DFT results

crystal	case	method	remark	result
F-terminated m-HfO2(-111) (18.3 F nm⁻²)	ligand transfer F* + PCl3 → Cl* + PFCl2, which hands Cl to a top Hf atom (originally bonded to 5 F and 3 O), 1.31 nm² supercell	transition-state theory on rev-vdW-DF2//r2SCAN+rVV10	r2SCAN+rVV10 missed its lab check on barriers; a lower path may exist; the starting site has a lower form; the surface is metastable, as it has a lower form	log10 of the rate of crossing the barrier in s⁻¹ (from the gas at 1 Torr, per free site, 150 °C) -12.0; log10 of the rate of crossing the barrier in s⁻¹ (from the gas at 1 Torr, per free site, 250 °C) -9.6; log10 of the rate of crossing the barrier in s⁻¹ (from the gas at 1 Torr, per free site, 350 °C) -7.9; log10 of the rate constant of crossing the barrier in s⁻¹ (from the adsorbed state, 150 °C) -3.6; log10 of the rate constant of crossing the barrier in s⁻¹ (from the adsorbed state, 250 °C) -0.6; log10 of the rate constant of crossing the barrier in s⁻¹ (from the adsorbed state, 350 °C) 1.4
amorphous SiO2 with 4.1 OH per nm²	band of the rock of CH2 bonded to C and N (mixed with the rock of CH2 bonded to two C; bend of OH bonded to Si; the higher in wavenumber of 2 such; one mode per cell) at the reacting site after the step O-H* + SiMe3(NC4H8) → O-SiMe2(NC4H8)* + CH4, 1.5 nm² cell	rev-vdW-DF2	not checked against measurements; one small patch, and a learned potential made the glass; the product may have lower forms	infrared intensity (per cell, field normal to the surface) 11 km/mol